Simulation summary

## NbCu7 [Fm-3m]
r2SCAN results
mean density of states in a window of roughly ±0.2 eV centred on E$_{F}$: 0.450 states/eV per atom
spin polarization ratio near the Fermi energy: 36.71 %
largest atomic spin magnetic moment: 1.036 μ_B

## SnCo$_{6}$Cr [No. 123]
LDA results
mean density of states in a window of roughly ±0.2 eV centred on E$_{F}$: 1.167 states/eV per atom
largest atomic spin magnetic moment: 0.000 μ_B

## NiAg$_{2}$ [No. 164], same cell size and shape as Pt$_{2}$Ni
PBEsol results
mean density of states in a window of roughly ±0.2 eV centred on E$_{F}$: 0.632 states/eV per atom
average electron speed at the Fermi level: 4.714 10⁵ m/s

## CrAsSe [No. 29], magnetic configuration: parallel
PBEsol+SOC results
magnetic moment: 1.00 Bohr magnetons per atom

## monoclinic sodium azide
r2SCANh results
calculated minimum direct band gap: 5.560 eV
50th-percentile optical transition energy: 7.139 eV

## SnZnCs$_{2}$TeSe$_{3}$ [No. 8]
PBEsol results
formation enthalpy: -0.77 eV atom⁻¹

## PdCu2Si [I-4m2]
PET-OMat-S (machine-learned potential) results
energy relative to the I4/mmm phase: -0.58 meV atom⁻¹

## ZrSPo [No. 62], uniaxially strained by +3% along [100]
rVV10 results
average volume per atom: 29.3 Å³ per atom

## CoMn [No. 221]
PBEsol results
magnetic moment: 2.00 Bohr magnetons per atom

## Al$_{4}$Ga$_{3}$InN$_{8}$ [No. 156], under 6 GPa
r2SCAN results
conduction-band effective mass: 0.37 m_0

## PdCo [No. 166]
PBEsol results
lattice parameter along the a axis: 2.637 angstrom
lattice constant c: 12.68 angstrom
crystal density: 10.78 g/cm³
average distance from each atom to its closest neighbor: 2.605 angstrom
shortest Pd–neighbor distance in the first coordination shell: 2.605 angstrom
longest center-to-vertex distance in the Pd coordination polyhedron: 2.637 angstrom

## hexagonal tungsten monocarbide, uniaxially strained by -1.5% along [11$\bar{2}$0]
r2SCAN results
average transverse strain: 0.314 %